Task: estimate the DFT (PBE) result for NiAs-type SnCu(10-10) (14.6 Å thick film).
Answer: mean distance to the closest neighbouring atom 2.608 Å, slab thickness between the outermost nuclei 12.89 Å and minimum atomic pair distance r_min 2.505 Å